Simulation summary

Task: estimate the Boltzmann equation in r²SCAN result for Mg1 S2 Zn1 (space group Pna2_1) (temperature: 300).
Answer: BTE-calculated mean phonon thermal conductivity κph at room temperature using the r²SCAN functional 12.84 W/(m K), smallest eigenvalue of the κL tensor at room temperature (r2SCAN-BTE) 12.32 W/(m K), ratio of maximum to minimum directional lattice thermal conductivity at room temperature from the Boltzmann transport equation with the r2SCAN functional 1.09, mean phonon Γ/ω (r2SCAN, 300 K) 1.0 % and off-diagonal fraction κOD/κL at room temperature (BTE, r2SCAN) 1.35 %